r²SCAN gives Zr2Al3Ga (Fmmm) a formation energy per atom of -0.51 eV/atom.
r²SCAN gives Ag2SbGaTe4 (Aem2) a formation energy per atom of -0.11 eV/atom.
MS2 predicts that ZrFeBC (P4/nmm) (remark: not the ground state; doubtful: it includes the strain energy of another functional's geometry) has a formation energy per atom of -0.56 eV/atom.
HSE gives CaRu2BSi2 (P4/mmm) (remark: doubtful: it includes the strain energy of another functional's geometry) a formation energy per atom of -0.65 eV/atom.
SevenNet-l3i5 (machine-learned potential) predicts that Fe5B2 (C2/c) has a formation energy per atom of -0.31 eV/atom.
DFT-LDA predicts that MnIr2Si (Fm-3m) has a formation energy per atom of -0.21 eV/atom.
OFR2 gives C6H18N8O6Se2 (P-1) (remark: doubtful: it includes the strain energy of another functional's geometry) a formation energy per atom of -0.47 eV/atom.
GGA-PBEsol gives MnCoSi (I4mm) a formation energy per atom of -0.38 eV/atom.